Compound  Space group  Case  Method  Remark  Result
FexTa1−xB (x = 0.733)  Cmcm, orthorhombic  random substitutional alloy  DFT-r2SCAN  -  mean nearest-neighbor Fe–B bond distance 2.25 Å; mean nearest-neighbor Ta–B bond distance 2.32 Å
beta-Si3N4  P63/m  Bi on Si's site  DFT-HSE06  -  (+/-) charge transition level above the VBM 1.95 eV; (+/-) charge transition level below the CBM 3.82 eV; (-/2-) charge transition level above the VBM 4.84 eV; (-/2-) charge transition level below the CBM 0.93 eV; (2-/3-) charge transition level above the VBM 5.12 eV; (2-/3-) charge transition level below the CBM 0.65 eV
AlxSc1−xN (x = 0.633)  P63mc, hexagonal  random substitutional alloy  DFT-r2SCAN  -  energy of mixing 121.8 meV per atom; regular-solution interaction parameter 1.049 eV per shared site; density 3.39 g/cm^3; relative volume deviation from Vegard's law 1.3 %
tetragonal Cd2OSe  I-42d, tetragonal  indium replacing cadmium (InCd), optimal growth conditions for forming the defect  r2SCAN with HSE06 band edges  further charges may be stable  formation energy with the Fermi level at midgap -0.38 eV
(10-10)-oriented hexagonal Rb3Nb2Br9 surface  P63/mmc, hexagonal  Br-terminated, with a half layer of Rb and 4 Br beneath  r2SCAN+rVV10  -  scalar surface stress ½ Tr f (positive if tensile) 0.0 N/m
hexagonal Al5C3N  P63/mmc, hexagonal  silicon replacing aluminum (SiAl), at (0, 0, 0.15), Wyckoff 4e, for the growth condition that minimizes the defect's E_f  r2SCAN with HSE06 band edges  -  formation energy with the Fermi level at midgap -0.35 eV
(101)-oriented tetragonal MnFeAl2 surface  I4/mmm, tetragonal  terminated by a half layer of Mn, with Al beneath  DFT-r2SCAN  -  site-projected magnetic moment of the outermost Mn atoms 3.94 μ_B; site-projected magnetic moment of the outermost Fe atoms 2.52 μ_B
(122)-oriented triclinic C6H4AgN5 surface  P-1, triclinic  AgCN5H3-terminated, with C5H beneath  r2SCAN+rVV10  -  scalar surface stress ½ Tr f (positive if tensile) 0.1 N/m
(11-20)-oriented benitoite-type BaSnSi3O9 surface  -  terminated by a half layer of Si2O4, with O beneath  DFT-r2SCAN  -  out-of-plane displacement of outer oxygen atoms (positive away from the slab centre) -0.05 Å; out-of-plane displacement of outer silicon atoms (positive away from the slab centre) -0.70 Å
orthorhombic CaNi2O3(O2)  Pmmn, orthorhombic  (001) surface, terminated by 2 O, with Ca and O beneath  DFT-r2SCAN  -  site-projected magnetic moment of the outermost Ni atoms 0.82 μ_B
(010)-oriented orthorhombic LiBa3Ru2O9 surface  Cmcm, orthorhombic  Ba-terminated, with a half layer of Li2O2 and 4 O beneath, from the bulk band edges  DFT-HSE06  -  IP 4.86 eV
sulvanite Cu3NbS4  -  Tm-for-Cu substitution  r2SCAN with HSE06 band edges  -  ZPL energy for electron capture by the +2 charge state 1.48 eV; lattice relaxation energy for electron capture by the +2 charge state 0.17 eV; mean phonon energy ħω for electron capture at q = +2 29 meV; lower bound to the Huang-Rhys S factor for electron capture at a centre in charge state +2 5.9; classical barrier for nonradiative electron capture in the +2 charge state 2.58 eV; peak emission energy Eem for electron capture at charge +2 (if radiative) 1.31 eV